Crystal, Space group, System, Functional, WF [eV], lab value
MoGe2, Pnma, (101) surface, r²SCAN, 4.55, -
In3Se2S2, C2/m, (100) surface, r2SCAN+rVV10, 5.44, -
EuGe2-type SrGe2(10-11) slab, -, -, r²SCAN, 3.39, -
Ba7Sn3O2(100) slab, Cmmm, -, r²SCAN, 2.30, -
HfTiAl, P63/mmc, (10-12) surface, r²SCAN, 3.97, -
La2Ni2Te(11-24) slab, P-6m2, spin-restricted, r2SCAN+rVV10, 3.05, -
rock-salt HfN(100) slab, -, -, PBEsol, 2.34, HfN (Fm-3m): work function 3.7 eV
Sc7NCl12(10-10) slab, R-3, -, r²SCAN, 4.06, -